Computed values

Crystal & Space group & expt. & Functional & Result \\
\hline
Zn5Ga2 & I4/mmm & - & r2SCAN & average Bader volume per Zn atom 14.5 Å^3; average Bader volume per Ga atom 17.1 Å^3 \\
BaPt2ZnAl & #119 & - & r2SCAN & atomic volume 21.0 Å^3/atom \\
Ni2RhIr2 & #164 & - & r2SCAN & formation energy 0.06 eV/atom \\
ScTi2NbN4 & P2/m & - & r2SCAN & interband imaginary permittivity ε″ at 3 eV 2.2; interband imaginary permittivity ε″ at 5 eV 6.2 \\
BaSr3Ag & #221 & - & r2SCAN & dNN(Sr–Ag) 3.18 Å; dNN(Ba–Sr) 4.49 Å \\
Cu2MnS3 & #12 & - & r2SCAN & net magnetic moment μ 0.50 μB/atom \\
Rb4HI3 & #13 & - & r²SCAN+rVV10 & rubidium 4p occupation number per atom 6.0; occupied Rb 4p band centre relative to the VBM -10.51 eV; hydrogen 1s occupation number per atom 1.6; occupied H 1s band centre relative to the VBM -0.09 eV; iodine 5p occupation number per atom 5.8; occupied I 5p band centre relative to the VBM -1.58 eV \\
C26H34O8 & #1 & - & r²SCAN+rVV10 shifted to the HSE06 gap & threshold energy for direct absorption of 1 per micrometer 5.41 eV; theoretical blueshift of the absorption onset from the bandgap 0.91 eV; threshold energy for direct absorption of 10 per micrometer 6.74 eV; 589 nm absorption coefficient due to k-conserving transitions 0.00 per μm; photovoltaic efficiency limit of a 0.5 μm film from direct optical transitions 0.0 % \\
Pt2InGe & #59 & - & r2SCAN & reflectivity (450 nm) 53 %; reflectivity (550 nm) 53 %; reflectivity (633 nm) 56 %; reflectivity (650 nm) 55 % \\
Pd7SnSe2 & #139 & - & r2SCAN & plasma energy 3.74 eV; RMS Fermi velocity 3.94 ×10⁵ m/s; ρ0λ product 15.2 ×10⁻¹⁶ Ω m²; lowest free-carrier plasma energy 3.43 eV; ħω_p (max) 3.89 eV; product of resistivity and electron mean free path along the most favourable axis 13.0 ×10⁻¹⁶ Ω m² \\
Rh2AgZn3 & #65 & - & r2SCAN & rhodium 4d density of states at the Fermi energy per eV per rhodium atom 0.19; silver 4d density of states at the Fermi energy per eV per silver atom 0.013; zinc 3d density of states at the Fermi energy per eV per zinc atom 0.007 \\
PuS & R-3m & PuS (Fm-3m): band gap = 0.24 eV & HSE06 & theoretical bandgap energy 0.00 eV \\
Sr3Pd2Zn4 & #12 & - & r2SCAN & C44 18.5 GPa; C55 17.2 GPa; C66 20.1 GPa; C15 -0.6 GPa; C25 -8.9 GPa; C35 -2.2 GPa \\
Co2Ni & #12 & - & r2SCAN & atomic volume 10.6 Å^3/atom \\
CoAl5 & #51 & - & r2SCAN & wavelength at the reflectance minimum 540 nm; reflectivity at the dip 61 % \\
Ti3Ni5P4 & #6 & - & r2SCAN & B0 200 GPa \\
Hf2PdPtSn2 & Pm & - & r²SCAN with spin–orbit coupling & spin-orbit-induced spin splitting in the valence band 35 meV; spin-orbit-induced spin splitting in the conduction band 4 meV; conduction band spin splitting parameter αc 0.16 eV Å \\
Rb5H3Cl2 & #12 & - & r²SCAN+rVV10 & hole effective mass along the b axis 3.3 m₀; hole eff. mass (2° from bc-plane normal) 6.8 m₀; hole mass 2° off the c-axis 22 m₀ \\
Cs2CoNbS4 & #2 & - & r²SCAN+rVV10 shifted to the HSE06 gap & refractive index (589 nm, nearly ⊥ ab plane) 2.08; refractive index at 589 nm for light polarized at 22° to a 2.12; refractive index n at 40° from [010] (λ = 589 nm) 2.50 \\
Ag3In8Ga & Pm-3m & - & r2SCAN & silver 4d density of states at the Fermi energy per eV per silver atom 0.051; indium 5s density of states at the Fermi energy per eV per indium atom 0.11; indium 5p density of states at the Fermi energy per eV per indium atom 0.29; gallium 4s density of states at the Fermi energy per eV per gallium atom 0.063; gallium 4p density of states at the Fermi energy per eV per gallium atom 0.18 \\
C10H18Cl2N2O4Zn & #15 & - & r²SCAN+rVV10 & modulus of the zinc nuclear quadrupole coupling e²Qq/h 3.40 MHz; highest Zn NQR frequency 0.955 MHz; EFG Vzz (Cl) 10.7 ×10²¹ V/m²; Cl quadrupolar asymmetry parameter ηQ 0.07; modulus of the chlorine nuclear quadrupole coupling e²Qq/h 21.2 MHz; highest Cl NQR frequency 10.6 MHz \\
MnCu4Au & #216 & - & r2SCAN & manganese 3d occupation number per atom 5.5; manganese 3d band centre (filled states only, Fermi level at zero) -3.51 eV; copper 3d occupation number per atom 9.8; copper 3d band centre (filled states only, Fermi level at zero) -3.07 eV; gold 5d occupation number per atom 9.7; gold 5d band centre (filled states only, Fermi level at zero) -4.93 eV \\
Pt7Ag4 & C2/m & - & r2SCAN & atomic volume 15.9 Å^3/atom \\
Y11Ta5O28 & #6 & - & r2SCAN & dNN(Ta–O) 1.95 Å; dNN(Y–O) 2.16 Å \\
RbKS & #62 & - & r²SCAN+rVV10 & ΔE(VB1–VB2) 0.00 eV \\
CaZnP2O7 & #14 & - & r2SCAN & slope of Eg versus pressure 41.3 meV/GPa; theoretical V(dE_g/dV) -3.00 eV; theoretical volume deformation potential of the minimum direct band gap -3.00 eV; modulus of hydrostatic compression 72.7 GPa \\
CaCd2NpO6 & R3 & - & r2SCAN & dNN(Np–O) 2.07 Å; dNN(Cd–O) 2.22 Å; dNN(Ca–O) 2.29 Å \\
SrPdO3 & #63 & - & r²SCAN shifted to the HSE06 gap & theoretical blueshift of the absorption onset from the bandgap 0.37 eV; threshold energy for direct absorption of 10 per micrometer 2.84 eV; 589 nm absorption coefficient due to k-conserving transitions 0.00 per μm; photovoltaic efficiency limit of a 0.5 μm film from direct optical transitions 12.3 % \\
LaRu2Si2 & #139 & - & r2SCAN & formation energy -0.94 eV/atom \\
BaSrFe4O8 & #162 & - & r²SCAN+U & net magnetic moment μ 0.00 μB/atom \\
TbFe(CN)6·4H2O & Cmcm & - & r²SCAN+rVV10 & K/G 3.06; longitudinal wave speed cL 4.87 km/s; transverse elastic wave velocity vt 2.32 km/s; Debye sound velocity vD 2.61 km/s; characteristic Debye temperature Θ 341 K; minimal lattice thermal conductivity (k_min) 1.0 W/m·K \\
VMnIrAl & F-43m & - & r2SCAN & interband imaginary permittivity ε″ at 3 eV 33; interband imaginary permittivity ε″ at 5 eV 11 \\